Simulation summary

MgZrNiZn in F-43m by r2SCAN+rVV10 → theoretical density 6.26 g/cm3, cohesive energy per atom 3.88 eV/atom, total DOS at the Fermi energy 0.478 per eV per atom
ytterbium zirconium fluoride YbZrF6 in Fm-3m by DFT (r2SCAN) → theoretical density 3.95 g/cm3, decomposition energy ΔE_d (compound minus competing phases) 30 meV per atom, cohesive energy per atom 5.66 eV/atom
Ba2MnVO6 in I4/mmm by r2SCAN+U → theoretical density 6.26 g/cm3, decomposition energy ΔE_d (compound minus competing phases) 129 meV per atom
KIBr2 in Pnma by r2SCAN+rVV10 → theoretical density 3.98 g/cm3, decomposition energy ΔE_d (compound minus competing phases) -28 meV per atom, cohesive energy per atom 2.39 eV/atom
calcium copper sulfide CaCu2S2 in P-3m1 by r2SCAN+rVV10 → theoretical density 4.55 g/cm3, decomposition energy ΔE_d (compound minus competing phases) 16 meV per atom, cohesive energy per atom 4.44 eV/atom
yttrium magnesium gallium silicide Y2Mg4Ga2Si in Pm by DFT (r2SCAN) → theoretical density 3.83 g/cm3, decomposition energy ΔE_d (compound minus competing phases) 13 meV per atom, cohesive energy per atom 3.29 eV/atom, total DOS at the Fermi energy 0.11 per eV per atom
Ba3AgZnP3 in P21/m by r2SCAN+rVV10 → theoretical density 5.04 g/cm3, decomposition energy ΔE_d (compound minus competing phases) 6 meV per atom, cohesive energy per atom 3.80 eV/atom
LiNiFe2F7 in P-1 by r2SCAN+U → theoretical density 4.09 g/cm3, decomposition energy ΔE_d (compound minus competing phases) 31 meV per atom
lithium orthomolybdate (Li2MoO4) in P21 by DFT-PBE → theoretical density 2.14 g/cm3, decomposition energy ΔE_d (compound minus competing phases) 37 meV per atom, cohesive energy per atom 5.32 eV/atom; vs experiment: Li2MoO4 (R-3): density 3.03 g/cm³ (single crystal)
TaGa4 in F-43m by DFT (r2SCAN) → theoretical density 8.69 g/cm3, cohesive energy per atom 3.90 eV/atom, total DOS at the Fermi energy 0.39 per eV per atom
rhodium hydride RhH3 in Immm, without spin polarization by DFT (r2SCAN) → theoretical density 6.48 g/cm3, total DOS at the Fermi energy 0.169 per eV per atom
lanthanum terbium nickel antimonide LaTbNi4Sb4 in P4mm by DFT (r2SCAN) → theoretical density 8.58 g/cm3, decomposition energy ΔE_d (compound minus competing phases) 48 meV per atom, total DOS at the Fermi energy 0.39 per eV per atom
Ti2CO in I41/amd by DFT (r2SCAN) → theoretical density 5.16 g/cm3, decomposition energy ΔE_d (compound minus competing phases) 26 meV per atom, cohesive energy per atom 6.89 eV/atom, total DOS at the Fermi energy 0.38 per eV per atom
tetragonal rubidium hexaiodostannate(IV) by r2SCAN+rVV10 → theoretical density 4.65 g/cm3, decomposition energy ΔE_d (compound minus competing phases) -32 meV per atom, cohesive energy per atom 2.55 eV/atom
potassium magnesium nitride KMg2N2 in C2/m by DFT (r2SCAN) → theoretical density 2.50 g/cm3, decomposition energy ΔE_d (compound minus competing phases) 331 meV per atom, cohesive energy per atom 3.09 eV/atom, total DOS at the Fermi energy 0.08 per eV per atom
Hf-Pt compound HfPt4 in P4/mmm by DFT (r2SCAN) → theoretical density 19.98 g/cm3, decomposition energy ΔE_d (compound minus competing phases) 16 meV per atom, cohesive energy per atom 6.74 eV/atom, total DOS at the Fermi energy 0.49 per eV per atom
barium cerium oxide Ba2Ce2O5 in Pbam by r2SCAN+U → theoretical density 5.92 g/cm3, decomposition energy ΔE_d (compound minus competing phases) 61 meV per atom
Ge2VO6 in P42/mnm by DFT-PBE → theoretical density 5.47 g/cm3, decomposition energy ΔE_d (compound minus competing phases) 20 meV per atom, cohesive energy per atom 5.33 eV/atom
rubidium technetium fluoride RbTcF4 in C2/c by r2SCAN+rVV10 → theoretical density 4.70 g/cm3, decomposition energy ΔE_d (compound minus competing phases) 157 meV per atom, cohesive energy per atom 4.37 eV/atom
Co-Ni-Be compound CoNi3Be4 in P4/mmm by DFT (r2SCAN) → theoretical density 6.55 g/cm3, decomposition energy ΔE_d (compound minus competing phases) -20 meV per atom, cohesive energy per atom 4.66 eV/atom, total DOS at the Fermi energy 0.16 per eV per atom
sodium iron bromide Na2FeBr4 in Cmmm by r2SCAN+rVV10 → theoretical density 3.69 g/cm3, decomposition energy ΔE_d (compound minus competing phases) 29 meV per atom, cohesive energy per atom 3.17 eV/atom
K2Ni2Br3Cl3 in P63/mmc by r2SCAN+rVV10 → theoretical density 3.60 g/cm3, cohesive energy per atom 3.37 eV/atom
RaBaPo2 in Fd-3m by DFT (r2SCAN) → theoretical density 6.66 g/cm3, decomposition energy ΔE_d (compound minus competing phases) 2 meV per atom, cohesive energy per atom 3.79 eV/atom
magnesium zirconium nitride MgZrN2 in I41/amd by DFT (r2SCAN) → theoretical density 5.21 g/cm3, cohesive energy per atom 5.85 eV/atom